DFT results

When a 2D slab of VPO3 (bilayer, 180° twist, O on top of O) is calculated with PBE+D3(BJ), the center-to-center interlayer distance is 5.972 Å.